Compound, Symmetry, Case, Functional, Remark, Result
gas-phase reaction CH3C(O)OH + cyclo[CH2SiH2CH2SiH2] → CH3SiH2CH2SiH2OC(CH3)O, -, second reactant: a molecular model of a carbosilane ring of two Si; surface modeled: a low-k organosilicate, transition-state theory with Eckart tunneling on ωB97M-V//ωB97X-D3(BJ), not checked against measurements, "log10 of the rate constant in cm³ molecule⁻¹ s⁻¹ (100 °C, high-pressure limit) -28.9; log10 of the rate constant in cm³ molecule⁻¹ s⁻¹ (200 °C, high-pressure limit) -26.1; log10 of the rate constant in cm³ molecule⁻¹ s⁻¹ (300 °C, high-pressure limit) -24.2; log10 of the rate constant in cm³ molecule⁻¹ s⁻¹ (400 °C, high-pressure limit) -22.8"
low-density non-crystalline InGaZnO₄ (mass density 5.53 g/cm³), -, "Ga atom (bonded to 4 O at 1.81 to 1.89 Å), no defects, quench #7", r2SCAN with semicore states, such values missed their lab check; a learned potential made the glass, quadrupole coupling C_Q of ⁷¹Ga -15.3 MHz
the aqueous cleavage of the Si-C bond of Si(OH)F2-CH3 (a cluster model of a low-k organosilicate) by HF2⁻, -, "3 further explicit waters, etchant at 1 mol/L, an alternative to the lowest path found, associative path", ωB97M-V/SMD//B3LYP-D4, this method missed its lab check, Gibbs energy barrier at 25 °C (largest rise from the reactants or any minimum reached first) 137.7 kJ/mol
wurtzite AlN(0001) capacitor with shorted CoSi₂(110) electrodes, -, "8 cation planes thick, fluorite-type CoSi2 strained to fit the film, abrupt single-domain model, planes counted from the interface that the polarization points away from", r2SCAN+rVV10, not checked against measurements, mean cation Bader charge in cation plane 1 2.40 e; mean cation Bader charge in cation plane 2 2.40 e; mean cation Bader charge in cation plane 3 2.40 e; mean cation Bader charge in cation plane 4 2.40 e; mean cation Bader charge in cation plane 5 2.40 e; mean cation Bader charge in cation plane 6 2.40 e
the reaction SiFI3* → SiI3* + F* on Si-terminated C49-TiSi2(021) (axes a < c < b), -, -, r2SCAN+rVV10//rev-vdW-DF2, not checked against measurements; the surface itself rearranges; an adsorbate has partly split, reaction energy (each species adsorbed separately) -0.87 eV
rutile (titanium dioxide), -, tantalum at an interstitial site, DD-RSH-CAM, "a lower state may be missing; spin-orbit coupling matters here, and is left out; less sure for a partly filled d or f shell; an unsure finite-size correction; the guest may have taken a host atom's site; this method missed its lab check", transition level above valence band (+5/+4) 3.41 eV; transition level below conduction band (+5/+4) 0.67 eV
reaction Rh(EtCp)* + O* → Rh(cyclo[C(CHCH3)CHCHCHCH])* + OH* on Rh(211), -, -, harmonic transition-state theory on r2SCAN+rVV10//rev-vdW-DF2, the same calculation in rev-vdW-DF2 missed its lab check on barriers; the slab's lower magnetic state isn't used, "log10 of the forward rate constant in s⁻¹ (200 °C, per site at unit coverages) 1.2; log10 of the forward rate constant in s⁻¹ (300 °C, per site at unit coverages) 3.4; log10 of the forward rate constant in s⁻¹ (400 °C, per site at unit coverages) 4.9; log10 of the backward rate constant in s⁻¹ (300 °C, per site at unit coverages) -1.6"
the aqueous cleavage of the Si-N bond of Si(NH2)2F-NH2 (a cluster model of silicon nitride) by HF with H3O⁺, -, "3 further explicit waters, etchant at 1 mol/L, its parts already together, associative path", LC-ωPBE-D3(BJ)/SMD//B3LYP-D4, this method missed its lab check; a lower path may exist; ωB97M-V's Si-N barriers are far below those from measured etch rates, "Gibbs energy barrier at 25 °C (largest rise from the reactants or any minimum reached first) 60.5 kJ/mol; log10 of the Eyring rate per bond in s⁻¹ (25 °C, 1 mol/L of preassociated etchant) 2.2"
low-cristobalite SiO₂(101) with surface fluorine at an areal density of 4.9 nm⁻², -, "O atom (bonded to O and Si of the surface) of adsorbed atomic O, 0.61 nm⁻² coverage", PBEsol ΔSCF on r2SCAN+rVV10 geometries, "its lab check passed, but had no case like this; a bond of the surface opens; less sure, as electrons probably drifted into a level that the hole pulls down", "core-level O 1s binding energy (from the vacuum level of the adsorbate-free surface, calibrated to one measured line) 540.12 eV; core-level O 1s binding-energy shift (relative to the substrate's own line) 1.19 eV"
V_O defect in the interface region of a-HfO₂ on a-Al₂O₃, -, "interface 2, depth 5.1 Å into a-Al₂O₃, 3 aluminum neighbors", r2SCAN meta-GGA, one site in one model; a metastable level in HSE06; not converged with the cell's size; a lower structure may be missing; the same calculation in HSE06 missed its lab check, transition level above valence band of amorphous HfO2 (+2/+1) 2.86 eV
perovskite SrTiO3 with 1 N for O and 1 F for O in 8 formula units, -, "lowest arrangement found, stress-free, space group P1, pseudocubic axes a ≤ b ≤ c", r2SCAN+rVV10, not checked against measurements; its symmetry isn't settled, lattice constant a 3.885 Å; lattice constant b 3.887 Å; lattice constant c 3.949 Å; volume per formula unit 59.63 Å³; mean bond angle at the anions that join octahedra 171.8 degrees; largest deviation of a cell angle from 90° 0.1 degrees
corundum (aluminum oxide), -, "phosphorus replacing aluminum, M_tot = 0 μ_B at q = -2, M_tot = 1 μ_B at q = -3", HSE06 hybrid DFT, one charge is never the lowest (negative U); from an extrapolated curve; such values missed their lab check, "relaxation energy (charge -3, from the geometry of charge -2) 2.43 eV; Huang Rhys factor (charge -3, from the geometry of charge -2) 50"
"Cu(Ru) Σ11 (113)/[11̄0] symmetric tilt grain boundary, fcc Cu host with Ru at the boundary", -, Γ = 1/0.85 atoms/nm², RPBE, only its sign in r2SCAN was checked against measurements, Rice-Wang change in the work of separation per solute atom (negative if embrittling) (solute at its most stable site on either fracture surface) -0.03 eV
HfSiO4, I41/amd, "Cl migration by the vacancy mechanism, path: the lowest for long-range travel, on O's site, paired with a vacancy of O, charge +3", HSE06 hybrid DFT, a rival form or path lies close; not checked against measurements, lowest principal value of the saddle's elastic dipole less the ground state's orientation average (positive if it expands the crystal) -9.7 eV; middle principal value of the saddle's elastic dipole less the ground state's orientation average (positive if it expands the crystal) 8.5 eV; highest principal value of the saddle's elastic dipole less the ground state's orientation average (positive if it expands the crystal) 18.1 eV
gaseous Bi(OMe)3, -, name: trimethoxobismuth, r2SCAN-D4//ωB97X-D3(BJ), not checked against measurements, vertical ionization energy 8.99 eV; adiabatic ionization energy 8.58 eV; adiabatic electron affinity 0.82 eV; anion vertical detachment energy 2.22 eV
gaseous Os(OH), -, name: hydroxoosmium, ωB97M-V//ωB97X-D3(BJ), not checked against measurements, adiabatic ionization energy 8.37 eV; vertical electron affinity 0.85 eV; adiabatic electron affinity 1.07 eV; anion vertical detachment energy 1.38 eV
product complex of the gas-phase reaction Mo(N(CH3)2)4 + SiH3OH → Mo(N(CH3)2)3(OSiH3) + HN(CH3)2, -, "singlet; second reactant: a molecular model of a lone silanol, in its smallest model; surface modeled: silica", r2SCAN-D4//ωB97X-D3(BJ), not checked against measurements, enthalpy at 298 K relative to the separated reactants -57.2 kJ/mol
"amorphous multicomponent oxide with In, Ga and Zn cations in a mole ratio of 2:3:1", -, "Ga atom (bonded to 4 O; 3.77 Å from the defect) at an O vacancy (charge 0; the missing O was bonded to 1 In and 2 Ga; nearest metals Ga at 1.4 Å, Ga at 1.7 Å, In at 2.3 Å, Ga at 3.5 Å and Zn at 3.6 Å)", r2SCAN meta-GGA, not checked against measurements; a learned potential made the glass; with the core hole its sign may differ, initial-state Ga 1s binding-energy shift (relative to its element's mean in the defect-free film) -0.54 eV; initial-state Ga 1s binding-energy shift (relative to the same atom without the defect) -0.08 eV
"orthorhombic antipolar HfO₂ (space group No. 61, Pbca) containing tellurium on 3.12% of its cation sites", -, "zero stress, one Hf₃₁TeO₆₄ special quasirandom structure (SQS)", HSE06 on r2SCAN+rVV10 geometries, not checked against measurements, highest filled level relative to the polar Pca21 phase's (aligned at the anions) 0.06 eV; lowest empty level relative to the polar Pca21 phase's (aligned at the anions) -0.16 eV
H-atom loss on electron ionization of gaseous SiHF₂ (products: SiF₂⁺ + H + 2 e⁻), -, -, ωB97M-V//ωB97X-D3(BJ), not checked against measurements, thermochemical threshold energy at 0 K 12.35 eV
"stack of α-In2Se3 (fourfold side up), α-In2Se3 (fourfold side down) and α-In2Se3 (fourfold side down) (bottom to top) in AcBbA BcCaB CaAbC stacking", -, "stacking order: bottom → top, anions: uppercase", rev-vdW-DF2, "not checked against measurements; rough, as the gap is nearly or fully closed", interlayer binding energy (per interface) 16.76 meV/Å²; electrostatic potential step (vacuum above minus below) -625.0 mV; out-of-plane 2D polarization (positive upward) -5.534 pC/m
(0001) slab in vacuum with 6 cation layers cleaved from bulk wurtzite AlN (space group P6_3mc), -, "cell: 2×2, cell area: 33 Å², adsorbates per cell: 2 × (F⁻ on positive face + H⁺ on negative face)", r2SCAN+rVV10, not checked against measurements; sensitive to the arrangement of H; the k-mesh can miss a band edge, "electron affinity (from the bulk band edge, polarization's positive face) 2.94 eV; electron affinity (from the bulk band edge, polarization's negative face) 2.44 eV"
gas-phase reaction BH2(tBu) → BH2 + tBu, -, -, PBE0-D3(BJ), not checked against measurements, bond dissociation enthalpy at 298 K 383.6 kJ/mol; reaction entropy at 298 K and 1 bar 173 J/(mol K)
lone Ir adatom on stepped Ru(0001) at the B step (triangular microfacet), -, -, transition-state theory on PBEsol, "the same calculation in r2SCAN+rVV10 missed its lab check on barriers; the prefactor is assumed, and may be tenfold off", rate per path of descending the step by exchange (25 °C) 340 s⁻¹; rate per path of descending the step by exchange (100 °C) 34000 s⁻¹; rate per path of descending the step by exchange (250 °C) 6.2e+06 s⁻¹; rate per path of descending the step by exchange (400 °C) 1.1e+08 s⁻¹
gaseous Ru(MeCp)2, -, partial pressure 10 Pa in 100 Pa of N₂, unimolecular rate theory on CCSD(T)//PBE0-D3(BJ), the same calculation in ωB97M-V missed its lab check on main-group rates, log10 of an upper bound on the total one-step unimolecular decomposition rate in s⁻¹ (100 °C) -37.3; log10 of an upper bound on the total one-step unimolecular decomposition rate in s⁻¹ (200 °C) -25.8; log10 of an upper bound on the total one-step unimolecular decomposition rate in s⁻¹ (300 °C) -18.3; log10 of an upper bound on the total one-step unimolecular decomposition rate in s⁻¹ (400 °C) -13.1; temperature at which an upper bound on the total one-step unimolecular decomposition rate reaches 0.01 s⁻¹ 785 °C
bare Pt(111), -, "inhibitor layer of acetylacetone (enol) (bound by Hacac → C5H7O2* + ½ H2), 1.67 nm² cell, 0.6 molecules per nm²", r2SCAN+rVV10, the first product reacted further, fraction of the surface covered by the molecules' van der Waals spheres 0.23; diameter of the widest opening 9.2 Å; mean height of the molecules' top atoms above the surface 4.3 Å
reaction Al(CH3)* → Al* + CH3* on IrAl(110), -, -, non-spin-polarized r2SCAN+rVV10//rev-vdW-DF2, the same calculation in rev-vdW-DF2 missed its lab check; these minima needn't be the lowest, forward barrier from the local minimum just before the transition state 1.884 eV; reverse barrier from the local minimum just after the transition state -0.023 eV
"Ag_2/Ge(100)-p(2×2), clean, asymmetric dimers", -, "lowest-energy isomer identified, without surface reaction", GGA-PBEsol, the same calculation in r2SCAN+rVV10 missed its lab check; may include a change of the surface itself, binding energy per atom against isolated adatoms (positive if bound) 0.35 eV; energy to detach one atom as an isolated adatom 0.70 eV
the gas-phase ion-pair formation e⁻ + AsHPh → AsPh⁺ + H⁻ + e⁻, -, -, r2SCAN-D4//ωB97X-D3(BJ), not checked against measurements, thermochemical threshold energy at 0 K 9.96 eV
GB self-diffusion in hcp Ti (along the (101̄2)[12̄10] symmetric tilt GB), -, -, RPBE, the same calculation in r2SCAN missed its lab check, activation energy including any defect formation (along [1-210]) 1.75 eV
α-AlF3(01-12) at its fivefold site, -, "reaction Al* + 3 F* + SiI4(g) → Al vacancy + AlF2I(g) + SiFI3(g) at a top Al atom (originally bonded to 5 F), 1.92 nm² cell", RPBE//r2SCAN+rVV10, r2SCAN+rVV10 missed its lab check on which materials etch, overall reaction energy per atom removed 3.03 eV
anation of [HfF₃(H₂O)₅]⁺ by F⁻ to form [HfF₄(H₂O)₂] + 3 H₂O in aqueous medium, -, -, ωB97M-V/SMD//B3LYP-D4 with 12 explicit outer waters plus a DLPNO-CCSD(T) correction found without them, the same calculation in ωB97M-V/SMD missed its lab check; the method's mean absolute error on like measurements is 2.3 log units, log10 of the binding constant at 25 °C 6.0